With r²SCAN, we obtain for RuAl3 (P42/mnm) a computed band gap of 0.26 eV.

With r²SCAN, we obtain for a (011)-oriented surface of Sn2Ir11RhSc2B2 (Pmm2) a surface energy of 2.22 J/m².

Calculations on Sb3S4 (P21/m) with r2SCAN+rVV10 yield a density of 4.50 g/cm³, an energy above competing phases of 115 meV/atom, a cohesive energy of 3.14 eV/atom and a states at Fermi level of 0.13 per eV per atom.

With r²SCAN, we obtain for Cu7O3 (R-3) a net moment of 0.00 μB per atom.

Calculations on Mo2SnO7 (P21/c) with r2SCAN+rVV10 yield an energy of formation of -2.05 eV per atom.

With r²SCAN, we obtain for La3Hf4N3 (P312) (remark: the magnetic order is undecided) a net moment of 0.02 μB per atom.

With r2SCAN+rVV10, we obtain for BiMnLa (P21/m) a density of 8.17 g/cm³, a cohesive energy of 3.93 eV/atom and a states at Fermi level of 0.366 per eV per atom.

Calculations on CaSnC2O6 (P-1) with r2SCAN+rVV10 yield a computed least direct gap of 4.22 eV.

Calculations on AlSrSbO4 (Pnma) with r²SCAN yield a volume of 14.8 Å³ per atom.

With r2SCAN+rVV10, we obtain for Ga3RhP2 (P3m1) an energy of formation of -0.52 eV per atom.

With r2SCAN+rVV10, we obtain for LiGeTe2 (P2/m) a bulk modulus of 28 GPa.

Calculations on Ni2BO4 (Pnma) with r2SCAN+U yield a bulk modulus of 191 GPa.